Simulation summary

| Crystal | System | Functional | Remark | Result |
|---|---|---|---|---|
| the gas-phase dissociation ZrCl3(OPh) → ZrCl3 + OPh | - | PBE0-D3(BJ)//ωB97X-D3(BJ) | not checked against measurements | energy required to break the bond at T = 0 K 4.12 eV |
| ε-HfH₂ | - | RPBE + Boltzmann transport with electron-phonon scattering | the same calculation in r2SCAN missed its lab check on Hall coefficients for a constant mean free path | ordinary low-field Hall coefficient RH for B ∥ a at 295 K (negative for electrons) -5.93 ×10⁻¹⁰ m³/C; low-field ordinary Hall coefficient RH at 295 K for B ∥ c -12.0 ×10⁻¹⁰ m³/C; direction-averaged ordinary low-field Hall coefficient RH at 295 K (negative for electrons) -7.97 ×10⁻¹⁰ m³/C; μ_Hall (295 K, e-ph scattering only, from direction-averaged quantities) 57 cm²/Vs |
| amorphous-phase HfSiO₄ | reaction Hf-O + HCl → Hf-Cl + H-O of one molecule with one Hf-O bond, cleavage of one 1.99 Å bond chosen for a low-lying transition state, between an attacked Hf bonded to 5 O and a leaving O bonded to 1 Si and 1 Hf with a bond angle of 109° | r²SCAN+rVV10 | a learned potential made the glass; the attacked bond doesn't fully break | ZPE(TS) − ZPE(free gas) − ZPE(empty glass) 0.00 eV |
| amorphous oxide with a metal composition of In:Ga:Zn = 2:1:1 | metal with a share of the trapped electrons at interstitial H (charge -1; with two electrons trapped on metals) | LAK ΔSCF on r²SCAN geometries | not checked against measurements; a learned potential made the glass; without the cell's charged background, about 0.2 eV higher per unit of positive charge; most sites may ionize in a larger cell; some sites aren't minima in HSE06; most sites include a lasting rearrangement of the glass; most sites are probably less stable than at charge +1 | average In 3d chemical shift at 36 indium sites from the mean indium binding energy in the defect-free film -0.37 eV; min. ΔBE(In 3d) (36 In sites, vs. mean In BE of the defect-free film) -1.00 eV; In 3d core-level shift (CLS) from the mean In 3d BE of the defect-free film, maximum across the 36 sites that are In 0.22 eV; mean In 3d binding energy of the 9 sites bound to 3 O minus that of all In atoms in the defect-free film -0.31 eV; mean In 3d binding energy of the 20 sites bound to 4 O minus that of all In atoms in the defect-free film -0.36 eV; mean In 3d binding energy of the 7 sites bound to 5 O minus that of all In atoms in the defect-free film -0.49 eV |